intermediate 1 in the scission of the Ga-O bond of Ga₂O₃ (cluster model Ga(OH)₂(H₂O)-OGa(OH)₂(H₂O)) by the HF₂⁻ anion in an aqueous medium, 3 further explicit waters, etchant at 1 mol/L, a path on which the metal first binds the new group; at this point: with the bond whole and a new group other than water on the metal
functional: ωB97M-V/SMD//B3LYP-D4
Ga-O Wiberg bond order (bond to the leaving group): 0.53
intrinsic atomic orbital charge on the central Ga: 1.42 e
intrinsic atomic orbital charge on the leaving O: -0.85 e
Ga-F Wiberg bond order (new bond): 0.58